Simulation summary

crystal & symmetry & case & functional & remark & result \\
\hline
bixbyite In2O3 & - & Au_{In}, 6-fold O-coordinated In site, mean distance 2.18 Å, total magnetic moment 1 μB for q = +1 and 0 μB for q = 0, metastable configuration for q = 0 & DD-r²SCAN & one charge is never the lowest (negative U); the host also self-traps holes; from an extrapolated curve; such barriers missed their lab check, and real ones can be far lower & classical h⁺ capture barrier (CCD curve crossing, q_initial = 0) 0.23 eV \\
HfZrO4 & Pc & Ta_{Hf}-H_{i} pair, total magnetic moment 1 μB for q = -1 and 0 μB for q = -2, metastable configuration at q = -1 & DD-r²SCAN & a lower electronic state was found; such barriers missed their lab check, and real ones can be far lower & classical barrier for electron capture at charge state -1 (configuration-coordinate diagram) 0.00 eV; ΔE_b for e⁻ capture (Marcus), initial charge state -1 0.00 eV \\
4H-SiC & - & Ti_{Si}-V_{Si} pair, hk configuration on the Si sublattice, M = 2 μB (q = 0) and 3 μB (q = -1), metastable geometry in the 0 charge state & HISS & the same atoms are lower as another defect; may be a broken-symmetry spin state; the spin is unsure; the pair isn't bound at some charges; such barriers missed their lab check, and real ones can be far lower & classical h⁺ capture barrier (CCD curve crossing, q_initial = -1) 0.91 eV; activation barrier for capture of a hole at charge -1, Marcus model 1.03 eV \\
wurtzite GaN & P63mc & vacancy of Ga next to interstitial F, net spin 1 μB at charge -1 and 0 μB at charge -2 & DFT (r2SCAN) & the spin is unsure; from an extrapolated curve; such barriers missed their lab check, and real ones can be far lower & classical h⁺ capture barrier (CCD curve crossing, q_initial = -2) 1.57 eV \\
HfO2 & Pca21 & Si on Hf's site, net spin 1 μB at charge +1 and 0 μB at charge 0 & DFT (r2SCAN) & such barriers missed their lab check, and real ones can be far lower & classical barrier for electron capture at charge state +1 (configuration-coordinate diagram) 2.13 eV \\